Computed values

Calculations on the oxygen interstitial (O_i) in the vicinity of the SiO2–4H-SiC(11-20) interface (1.7 Å into the 4H-SiC from interface 2, bonded to 3 Si at charge +2, bonded to 1 C + 1 Si at charge -2) with TASK (remark: one site in one model; a metastable level in HSE06; includes a wider rearrangement of the stack; the defect moves or rebonds away from this site; the same calculation in HSE06 missed its lab check) yield a thermodynamic transition level ε(+1/0) relative to the 4H-SiC valence band maximum of 0.32 eV.